compound & space group & case & measured & method & result \\
\hline
Ca$_2$YRuO$_6$ & P1, triclinic & - & - & r²SCAN & density ρ 4.80 g/cc; formation energy with respect to competing phases 13 meV atom⁻¹; cohesive energy (E$_{coh}$) 5.89 eV per atom \\
Ba$_2$Pd$_3$O$_4$Cl$_2$ & C2/m, monoclinic & no spin & - & r2SCAN+rVV10 & volume 20.4 A^3/atom \\
KBiFe2O5 & P2/c & double counting: following, kelvin: 600 & KBiFe2O5 (phase not stated): band gap = 1.6 eV & PBEsol+DMFT at 600 K, paramagnetic & energy gap from paramagnetic DMFT 3.5 eV; largest long-lived local moment of the paramagnet along a single axis from dynamical mean-field theory 4.7 Bohr magnetons; maximum instantaneous local moment along a single axis (DMFT) 4.68 Bohr magnetons \\
Be2ReN3 & P63/mmc & - & - & r²SCAN & net magnetic moment μ 0.00 μB/atom \\